Simulation summary

Compound, Case, Functional, Remark, Result
low-cristobalite SiO2(101) carrying 4.9 single (Q³) SiOH groups per 100 Å², "reaction La-O-H* + SiH(NMe2)3 → La-O-SiH(NMe2)2* + HNMe2 (next cycle's ligand exchange; following O-H* + LaCp3 → O-La(C5H5)2* + CpH and then O-La(C5H5)2* + H2O → O-La(C5H5)(OH)* + CpH and then O-La(C5H5)(OH)* + H2O → O-La(OH)2* + CpH; the grafted La is bonded to two O and two OH of the surface), A_cell = 1.63 nm²", HSE06-D3(BJ)//r2SCAN+rVV10, r2SCAN+rVV10 missed its lab check on barriers; a higher saddle may lie on the way; the by-product is still bonded; the reference surface relaxed to a lower form; the starting fragment isn't quite the equation's, "ΔE‡_rev (adsorbed products → TS) 0.69 eV; overall activation energy (maximum energy increase from any state to any later state, including desorption) 0.59 eV"
a-HfO2/a-SiO2 interface with a nearby oxygen vacancy, "0.6 Å into the amorphous HfO2 from interface 2, total charge +2, reaction: H in the O vacancy + H on a nearby anion → the vacancy + H2", HISS, one path at one site in one model; may include a change elsewhere in the stack; the products have a lower arrangement; not checked against measurements, reverse energy barrier 1.21 eV
β-Si3N4(0001) with 6.0 NH2 and 6.0 NH per nm², "etch step (*N)2(*NH)Si(NH2) + HF(g) + HF(g) → (*N)(*NH)SiF(NH2) + *NH + HF(g) (HF breaking the Si-N back bond (to *N), with a second HF as the proton's relay), 1.50 nm² cell", rev-vdW-DF2//r2SCAN+rVV10, r2SCAN+rVV10 missed its lab check on barriers; a higher saddle may lie on the way; the saddle covers only a later part of the step; the saddle covers only part of the step, reverse barrier from an intermediate 0.08 eV
Si₂Ge≡Ge• centre near the SiO2/relaxed Si0.75Ge0.25(001) interface, "0.9 Å into the Si0.75Ge0.25 from interface 1, total charge 0, reaction: Ge• + NH3 → Ge-NH2 + H", LC-ωPBE, "one path at one site in one model; the bonds that change differ from those named; the released atom ends up bonded, not free; not checked against measurements", reverse energy barrier 0.14 eV
"GaN(0001), with OH on three in four of the top Ga atoms and H2O on the rest", "reaction O-H* + ZnEt2 → O-ZnEt* + C2H6 (first ligand exchange), in-plane supercell area 1.05 nm²", HSE06-D3(BJ)//r2SCAN+rVV10, r2SCAN+rVV10 missed its lab check on barriers; a higher saddle may lie on the way; other bonds change too; the polar slab has an unscreened field; the saddle covers only a later part of the step; the saddle covers only part of the step, ΔE‡_rev (adsorbed products) 0.25 eV
H/Ge(110) at a coverage of one H on every top-layer Ge atom, "etch step (*Ge)(*GeH)2Ge• + BCl3(g) → (*Ge)(*GeH)2GeCl + BCl2(g) (the dangling bond taking Cl from BCl3), A_cell = 1.36 nm²", rev-vdW-DF2//r2SCAN+rVV10, r2SCAN+rVV10 missed its lab check on barriers; semilocal DFT tends to lower or remove radicals' barriers; the product is barely a minimum, ΔE‡_rev (adsorbed products → TS) -0.01 eV
"O vacancy near the interface of SiO2 on 4H-SiC, polar (0001)/(000-1) faces", "3.5 Å into the amorphous SiO2 from interface 1, the Si face, (0001), of 4H-SiC against SiO2, total charge 0, reaction: Si-Si + a free H atom → Si• + H-Si, or a bridge of H", RPBE, one path at one site in one model; the products have a lower arrangement; not checked against measurements, reverse energy barrier 1.88 eV
4H-SiC(11-20) with all other surface sites terminated by H, "reaction CH3* + H* → CH2* + H2(g) (elimination from an adsorbed fragment; the group's H leaves with the other site's H) at two bonded surface atoms (Si-CH3 and C-H), A_cell = 1.07 nm²", RPBE//r2SCAN+rVV10, not checked against measurements; the path's product lies well above the lowest, ΔE‡_rev (adsorbed products → TS) 0.47 eV
ordinary near-interfacial Si-Si bond in atomistic model 3 of SiO2 on a Si(001) substrate, "1.6 Å into the Si from interface 1, total charge 0, reaction: Si-Si + H2S → Si-SH + H-Si", r2SCAN+rVV10, "one path at one site in one model; an end point may not be fully relaxed; more than one step, with one saddle converged; the products have a lower arrangement; not checked against measurements", reverse energy barrier 0.98 eV
bare anatase TiO2(001), "etch step COF2(g) → COF (on 1 O and 1 Ti) + F (on 1 Ti) (COF2 breaking its C-F bond), 1.28 nm² cell", rev-vdW-DF2//r2SCAN+rVV10, "not checked against measurements; a barrierless path may exist; a higher saddle may lie on the way; the path starts from an adduct; the saddle covers only a later part of the step; the saddle covers only part of the step; the surface is metastable, as it has a lower form", "reverse activation barrier, Ea,rev 0.98 eV"
ScF3(100) slab at its fivefold-coordinated site, "ligand transfer F* + HBr → Br* + HF, which hands Br to a top Sc atom (originally bonded to 5 F), 1.62 nm² slab cell", RPBE//r2SCAN+rVV10, r2SCAN+rVV10 missed its lab check on barriers; a higher saddle may lie on the way; a lower path may exist; the saddle covers only a later part of the step; the saddle covers only part of the step; the saddle may be that of another motion, "barrier for the reverse step, starting from the adsorbed products 0.01 eV"
bare (110) facet of In0.5Ga0.5As, "etch step *GaBr2 + Br2(g) → *GaBr2-Br + Br (on 1 As), where Br is shared with In (Br2 splitting its Br-Br bond; once the site has reacted with 2 Br2), 1.46 nm² slab cell", HSE06-D3(BJ)//r2SCAN+rVV10, not checked against measurements; a barrierless path may exist; a higher saddle may lie on the way; a lower path may exist; the alloy is an ordered stand-in; the reference surface relaxed to a lower form; the saddle covers only a later part of the step; the saddle covers only part of the step, "reverse activation barrier, Ea,rev 0.18 eV"